DFT results

| Formula | Case | Functional | Remark | Gibbs energy barrier at 25 °C (largest rise from the reactants or any minimum reached first) [kJ/mol] | Log10 of the Eyring rate per bond in s⁻¹ (25 °C, 1 mol/L of etchant) |
|---|---|---|---|---|---|
| the aqueous cleavage of the Si-O bond of Si(OSiH3)2(CH3)-OSiH3 (a cluster model of a low-k organosilicate) by acid hydrolysis with H3O⁺ | 3 further explicit waters, etchant at 1 mol/L, associative path | r2SCAN-D4/SMD//B3LYP-D4 | this method missed its lab check; probably too high, as the hydronium must stay beside the bond | 95.1 | -3.9 |